Computed values

crystal; system; theory; remark; defect formation energy at mid-gap [eV]; preferred defect charge q with the electron chemical potential at mid-gap [e]; defect formation energy at the valence band maximum (q = 0) [eV]
2H-WSe2; argon interstitial, each chemical potential set to the energy per atom of the pure element; DFT-HSE06; "a lower state may be missing; not checked against measurements"; 3.85; 0.00; 3.85